{"compound": "CuMn2PN4", "space_group": "I-42m", "method": "DFT-r2SCAN", "energy of formation [eV per atom]": -0.38}
{"compound": "Li₂SiF₆", "space_group": "P312", "method": "the Bethe-Salpeter equation (on r2SCAN's bands)", "binding energy of the lowest singlet exciton by the Bethe-Salpeter equation [eV]": 2.177, "height of the first bright exciton above the lowest singlet [meV]": 0.000, "total oscillator strength of the first bright exciton [per nm³]": 0.16, "best-polarised oscillator strength of the first bright exciton [per nm³]": 0.2, "height of the lowest singlet exciton above the lowest triplet [meV]": 364.0}
{"compound": "TaRuNa₂O₆", "space_group": "P2₁/c", "system": "double counting: following, kelvin: 600", "method": "PBEsol+DMFT at 600 K", "magnetic ions' share of the states at the poorer edge of the gap by DMFT, taken as 0 if there is no gap or a wide band sets it [%]": 0.0}
{"compound": "MnFe2S4", "space_group": "Pc", "system": "transition: Curie", "method": "r2SCAN fit to orders", "Curie-Weiss temperature by the fit to orders [K]": -2553}